Calculated properties

PBEsol on HSE06 geometries run on α-quartz silicon dioxide, Zr replacing Si adjacent to interstitial Na (Zr_Si–Na_i), charge 0, spin 1/2, about C1 symmetry (remark: this charge is never the stable one) finished: integrated spin density summed over all Na sites = 0.01 electrons, integrated spin density summed over all O sites = 0.37 electrons, integrated spin density summed over all Si sites = 0.05 electrons, integrated spin density summed over all Zr sites = 0.57 electrons
binary-encounter-Bethe (BEB) theory on G0W0 levels//ωB97X-D3(BJ) run on gaseous MoCl5(SMe2), name: pentachloro(dimethyl sulfide)molybdenum (remark: not checked against measurements) finished: total electron-impact ionization cross section at 10 eV = 0.0619 Å², total electron-impact ionization cross section at 12 eV = 1.27 Å², total electron-impact ionization cross section at 15 eV = 5.56 Å², total electron-impact ionization cross section at 20 eV = 13.6 Å², total electron-impact ionization cross section at 30 eV = 24.1 Å², total electron-impact ionization cross section at 50 eV = 32.0 Å²
HSE06 on r2SCAN geometries run on a-InGaZnO (In:Ga:Zn = 1:3:2), O atom (bonded to 1 In, 1 Ga and 1 Zn; 3.60 Å from the defect) at an O vacancy holding two H (charge 0; as two H on metals; the missing O was bonded to 1 Ga and 3 Zn; nearest metals Zn at 1.7 Å, Zn at 2.0 Å, Ga at 2.3 Å, Zn at 2.9 Å and Ga at 3.2 Å) (remark: such values missed their lab check; a learned potential made the glass) finished: ¹⁷O quadrupolar coupling constant C_Q = 5.70 MHz
RPBE//rev-vdW-DF2 run on reaction Zr(MeCp)(CH3)* → Zr(CH3)* + (MeCp)* on Si-terminated ZrSi2(021) (axes c < a < b) (remark: no saddle was found on the path) finished: proposed-path barrier height above the adsorbed initial state = 1.66 eV